{"formula": "thortveitite-type In2Si2O7", "case": "-4.5% isotropic strain within the (010) plane", "xc": "DFT (PBEsol)", "electron effective mass [electron masses]": 0.36}
{"formula": "Ir2Co7Ni", "sg": "P3m1", "case": "at 20 GPa", "xc": "r2SCAN meta-GGA", "magnetic moment [μB per atom]": 1.37}